Computed values

A native O interstitial in BaMo₄O₈(PO₄)₂ (space group I4̄2m, #121) was studied in r2SCAN with HSE06 band edges (remark: further charges may be stable), where its number of unpaired electrons in the 0 charge state equals 0.00, its number of unpaired electrons in the -1 charge state equals 1 and its number of unpaired electrons in the -2 charge state equals 0.00.

Within r2SCAN with HSE06 band edges, an O vacancy in Ba₄AgAuO₆ (space group Cmcm, #63) (site 8f at 0 0.27 0.61) (remark: further charges may be stable) is found to have a number of unpaired electrons in the +1 charge state of 1 and a number of unpaired electrons in the 0 charge state of 0.00.

An As vacancy in ZnInGeAs₃ (space group Cm, #8) (site 2a at 0.51 0 0.23) was studied in r2SCAN+rVV10 with HSE06 band edges (remark: further charges may be stable), where its number of unpaired electrons in the +1 charge state equals 0.00 and its number of unpaired electrons in the 0 charge state equals 1.

Cl at the O position in BaSb₂O₆ (space group P3̄1m, #162) was studied in r2SCAN with HSE06 band edges, where its number of unpaired electrons in the +1 charge state equals 0.00, its number of unpaired electrons in the 0 charge state equals 1 and its number of unpaired electrons in the -1 charge state equals 0.00.

Within r2SCAN with HSE06 band edges, Ag on the Zn site in AgZnVO₄ (space group I4̄, #82) (remark: further charges may be stable) is found to have a number of unpaired electrons in the 0 charge state of 1 and a number of unpaired electrons in the -1 charge state of 0.00.

A Ti interstitial in hawleyite (CdS) was studied in r2SCAN with HSE06 band edges (remark: further charges may be stable), where its number of unpaired electrons in the +4 charge state equals 0.00, its number of unpaired electrons in the +3 charge state equals 1 and its number of unpaired electrons in the +2 charge state equals 2.

W at the U position in delta-UO₃ was studied in r2SCAN with HSE06 band edges (remark: The perfect crystal gains by a distortion that a defect or a carrier set off in another calculation, so it is probably unstable at 0 K, and these numbers are for the undistorted form), where its number of unpaired electrons in the +3 charge state equals 1, its number of unpaired electrons in the +2 charge state equals 0.00, its number of unpaired electrons in the +1 charge state equals 1 and its number of unpaired electrons in the 0 charge state equals 0.00.

Within r2SCAN with HSE06 band edges, a Cd vacancy in Mg₆CdZnO₈ (space group P4/mmm, #123) (remark: further charges may be stable) is found to have a number of unpaired electrons in the -1 charge state of 1 and a number of unpaired electrons in the -2 charge state of 0.00.